Q: What does PBEsol give for CuZn2AlSe4 (Pm)?
A: The volume per atom is 22 Å^3/atom.

Q: What does sX-LDA give for the Ag1 Cl5 K4 (110) surface (No. 79) (13.5 Å film)?
A: The theoretical lowest direct bandgap is 4.598 eV.

Task: estimate the r²SCAN+rVV10 result for a neutral O vacancy (V$_{O}$) in Co1 Ir1 O6 Pb1 (No. 149) (27-atom cell) (remark: doubtful: the cells may be in different spin or electronic states, so their differences needn't come from the stated change).
Answer: net μ$_{spin}$ per cell 2.456 μB

Task: estimate the PBEsol result for LiTaCoGa (F-43m).
Answer: theoretical max. energy gap near E$_F$ 1.079 eV and theoretical energy gap between occupied and unoccupied states 1.079 eV